Calculated properties

Compound & Space group & Theory & Result \\
\hline
AgMgGaSe3 & C222 & HSE06 & theoretical VBM–CBM gap 1.6 eV \\
MgZr8 & I4/mmm & r2SCAN & r2SCAN pairing gap variation over the Fermi surface, with spin-orbit correction if any 21 %; London magnetic penetration depth of the defect-free crystal (r2SCAN plus any SOC correction) 102 nm; intrinsic coherence length ξ_0 (r²SCAN, SOC-corrected where applicable) 31 nm; r2SCAN λ⟨ω²⟩ with spin-orbit correction where applied 158 meV²; Allen-Dynes logarithmic average frequency ω_ln (r2SCAN, any SOC correction included) 11.9 meV; pair-breaking current density in the absence of defects 31.62 MA/cm² \\